Calculated properties

NiCaGe (P4/nmm), (100) surface plane, 8.3 Å thick by HISS => theoretical band gap 0.00 eV